β-trisilicon tetranitride, point defect Sb_{N}, charge -3, spin 1/2, on the N site with 3 Si at a mean 1.74 Å, about C1 symmetry, nucleus: N with 3 Si at 1.71 to 1.78 Å, 4.25 Å from the atom with the most spin by hybrid DFT (HSE06) (remark: this charge is never the stable one) -> smallest-magnitude principal value of the ¹⁴N hyperfine tensor 12.5 MHz, intermediate-magnitude principal value of the ¹⁴N hyperfine tensor 12.7 MHz, principal ¹⁴N hyperfine coupling constant of largest magnitude 18.2 MHz, core-polarization contribution to the ¹⁴N isotropic hyperfine coupling constant -1.53 MHz